Crystal, Space group, Case, lab value, Functional, Result
OsSi2 (osmium disilicide), "C2/m, no. 12", (100) slab, -, DFT-r2SCAN, surface energy σ 1.9 J/m²
SiC (silicon carbide), "P-3m1, no. 164", -, SiC (phase not stated): formation enthalpy -65.3 kJ/mol (298 K), DFT-r2SCAN, formation energy -0.2 eV atom⁻¹
In2W3O12 (indium tungstate), "Ia-3d, no. 230", -, -, DFT-r2SCAN, formation energy -2.1 eV atom⁻¹
NbMoAs2S4, "P-1, no. 2", (001) slab, -, DFT-r2SCAN, work function φ 6.2 eV
Ce2ZrO6 (cerium zirconium oxide), "C2/c, no. 15", (31-1) slab, -, DFT-r2SCAN, surface energy σ 0.9 J/m²
orthorhombic antiperovskite Ba3SiO, -, -, -, r2SCAN+rVV10, V/N 30 Å³/atom
Ba2Cu2ThSe5 (barium copper thorium selenide), "C2/m, no. 12", -, -, DFT-r2SCAN, V/N 27 Å³/atom
ordered CaGa1.75Al0.25O4, "P21, no. 4", -, -, DFT-r2SCAN, V/N 13 Å³/atom